Simulation summary

trigonal BaIrSiO6 in No. 149 | rev-vdW-DF2 | N(E) within ~0.2 eV of EF 0.649 states/eV per atom | DOS spin polarization near EF 27.47 % | highest spin magnetic moment among all atomic sites 0.796 Bohr magnetons
Au3Ag4 in I4/mmm | r2SCAN | formation enthalpy 0.0 eV per atom
orthorhombic Ga2S2Te in No. 71 | r2SCAN | volumetric mass density 4.787 g cm⁻³ | average nearest-neighbour interatomic distance 2.449 Å | a 3.579 Å | unit cell dimension b 5.262 Å | ⟨dNN⟩ (Ga site, 6-fold coordination) 2.607 Å
Ge6SSe2Te3 in C2/m | r2SCAN (remark: doubtful: the gap is so narrow that the bands may be inverted) | directional harmonic mean hole mass ⟨1/mh*⟩⁻¹ 0.025 mₑ
tetragonal Ti4MoRh3 in No. 123 | r2SCAN | formation enthalpy -0.7 eV per atom
hexagonal cadmium selenide, +2.4% uniaxial strain along [1-100], other dimensions held | OFR2 | conduction-band effective mass 0.08 mₑ [experimental value: unstrained CdSe (wurtzite, P63mc): electron mass = 0.13 m_e (300 K)]
Be8HfTa3 in Fmmm | PET-MAD-S 1.6 (machine-learned potential) | formation enthalpy -0.2 eV per atom
monoclinic Mo2Cr2C3 in No. 12, +1.5% uniaxial strain along [010], other dimensions held | PBEsol | computed Eg 0.0 eV